Calculated properties

the aqueous cleavage of the Si-Br bond of Si(SiH3)3-Br (a cluster model of silicon after a halogen's etch) by water (4 further explicit waters, in pure water, associative path) was studied in r²SCAN-D4/SMD//B3LYP-D4 (remark: this method missed its lab check; no saddle was found, so a constrained structure stands in for it), where its Gibbs energy of the first transition state relative to the separated reactants (Si-O forms, 25 °C) equals 37.9 kJ/mol. As measured, SiC (3C, F-43m) has a defect level above the valence band of 350 meV (for B, shallow acceptor) and a defect level above the valence band of 0.3 eV (for B, acceptor, shallow level). Within HSE06, a boron-on-carbon substitution in zinc blende silicon carbide (net magnetization 1 μB (q = 0), 0 μB (q = -1)) is found to have a transition level above valence band (0/-1) of 0.67 eV and a transition level below conduction band (0/-1) of 1.56 eV.